DFT results

Within r2SCAN molecular dynamics, the recoil ejection of MoN from the surface of initially clean Mo(110) surface with N at a coverage of 3.6 × 10¹⁴ cm⁻² (outward-normal kick to the whole MoN group incl. shared ligands, 10 Mo-Mo and 2 N-Mo bonds to the surface, Mo 1.08 Å below the highest atom, 0.84 nm² cell, 0 K, single trajectory at 10.93 eV recoil) is found to have a rise in potential energy 13.41 fs into the simulation of 1.58 eV, a rise in potential energy 26.56 fs into the simulation of 3.12 eV, a rise in potential energy 40.89 fs into the simulation of 3.84 eV, a rise in potential energy 59.49 fs into the simulation of 5.55 eV, a rise in potential energy 78.94 fs into the simulation of 6.28 eV and a rise in potential energy 101.29 fs into the simulation of 7.60 eV.